First-principles data

With r2SCAN, we obtain for LaPt2Al3 in C2/m a mass density of 8.92 g/cm³, an energy above the convex hull of competing phases of 20 meV/atom, a crystal binding energy relative to isolated atoms of 5.45 eV/atom and a DOS at the Fermi level of 0.45 per eV per atom. With r2SCAN, we obtain for the Li-Zn-Ga compound Li2Zn3Ga in R-3m, No. 166 a mass density of 4.94 g/cm³, a crystal binding energy relative to isolated atoms of 1.94 eV/atom and a DOS at the Fermi level of 0.265 per eV per atom. Calculations on Y4CuTe3 (yttrium copper telluride) in Cmmm, No. 65 with HSE06 yield a mass density of 5.97 g/cm³ and an energy above the convex hull of competing phases of 46 meV/atom. With r2SCAN, we obtain for Mg7MoO4(O2)6 in P1 a mass density of 3.67 g/cm³, an energy above the convex hull of competing phases of 325 meV/atom and a crystal binding energy relative to isolated atoms of 4.42 eV/atom. With r2SCAN, we obtain for the Sm-Au-Pb compound SmAuPb in P63/mmc, No. 194 a mass density of 12.00 g/cm³, an energy above the convex hull of competing phases of 180 meV/atom and a DOS at the Fermi level of 0.40 per eV per atom. With r2SCAN, we obtain for Zr7NbC8 (zirconium niobium carbide) in Fm-3m, No. 225 a mass density of 6.71 g/cm³, an energy above the convex hull of competing phases of -1 meV/atom, a crystal binding energy relative to isolated atoms of 7.67 eV/atom and a DOS at the Fermi level of 0.17 per eV per atom. Calculations on PdAsS in P213, No. 198 with r2SCAN+rVV10 yield a mass density of 6.67 g/cm³, an energy above the convex hull of competing phases of -61 meV/atom, a crystal binding energy relative to isolated atoms of 3.96 eV/atom and a DOS at the Fermi level of 0.48 per eV per atom. With r2SCAN, we obtain for Ba2Zn4Sn3Si (barium zinc tin silicide) in P4mm, No. 99 a mass density of 6.22 g/cm³, an energy above the convex hull of competing phases of 31 meV/atom, a crystal binding energy relative to isolated atoms of 2.83 eV/atom and a DOS at the Fermi level of 0.20 per eV per atom. Calculations on VHSe2 in R3m with r2SCAN+rVV10 yield a mass density of 5.77 g/cm³, an energy above the convex hull of competing phases of 30 meV/atom and a crystal binding energy relative to isolated atoms of 3.78 eV/atom. With r2SCAN, we obtain for the Th-Cu-Ga compound ThCu2Ga3 in P6/mmm, No. 191 a mass density of 9.31 g/cm³, an energy above the convex hull of competing phases of 60 meV/atom, a crystal binding energy relative to isolated atoms of 4.11 eV/atom and a DOS at the Fermi level of 0.38 per eV per atom. Calculations on the Mg-Zr compound Mg2Zr in C2/m, No. 12 with r2SCAN yield a mass density of 3.46 g/cm³, an energy above the convex hull of competing phases of 25 meV/atom, a crystal binding energy relative to isolated atoms of 3.03 eV/atom and a DOS at the Fermi level of 0.65 per eV per atom. Calculations on K3V5O14 (potassium vanadium oxide) in P31m, No. 157 with r2SCAN yield a mass density of 3.02 g/cm³, an energy above the convex hull of competing phases of -12 meV/atom and a crystal binding energy relative to isolated atoms of 5.53 eV/atom.